Calculated properties

With PBEsol, we obtain for ZnHfO3 [R3c] a mean electron mass of 0.39 m_e. Calculations on CsBr [Fm-3m] (on the lattice of CsCl) with LDA yield a mean electron mass of 0.52 m_e. Calculations on YTaO4 [P-4m2] with LDA (remark: doubtful) yield a mean electron mass of 0.63 m_e. With LDA, we obtain for GaAl3N4 [P3m1] a mean electron mass of 0.28 m_e. Calculations on cubic SrZrO3 [Pm-3m] (+3% biaxial strain in the (111) plane) with WC yield a mean electron mass of 0.47 m_e. With PBE, we obtain for high cristobalite (SiO2) a mean electron mass of 1.70 m_e. In experiments on SiO2 (amorphous), the electron mass is 0.5 m_e (film, tunnelling effective mass, thermally grown thin oxide, Fowler-Nordheim tunnelling). Calculations on ScIn3O6 [R32] (R32 order with 50% unlike pairs) with WC yield a mean electron mass of 0.24 m_e. With r²SCAN, we obtain for Ga5AlN6 [R3] a mean electron mass of 0.21 m_e. Calculations on SnSi5C6 [Cm] (+1.5% uniaxial strain along [001]) with PBE yield a mean electron mass of 0.40 m_e. Calculations on In3GaP2As2 [Amm2] (at 2 GPa) with PBEsol (remark: doubtful: the gap is so narrow that the bands may be inverted) yield a mean electron mass of 0.02 m_e. Calculations on Si2GeO6 [C2] (-1% biaxial strain in the (001) plane) with PBEsol yield a mean electron mass of 0.52 m_e. With PBEsol, we obtain for SiZr2SnO8 [Amm2] a mean electron mass of 0.35 m_e. With r2SCAN+rVV10, we obtain for MgGe2ZrO5 [P3m1] a mean electron mass of 0.68 m_e. With TPSS, we obtain for CaO2 [I4/mmm] a mean electron mass of 1.32 m_e. Calculations on NbS2Cl2 [C2/m] (-3.6% uniaxial strain along [001], other dimensions held) with PBE (remark: doubtful) yield a mean electron mass of 0.85 m_e. With PBEsol, we obtain for Li2TaNbO6 [Fm-3m] (remark: doubtful) a mean electron mass of 0.39 m_e.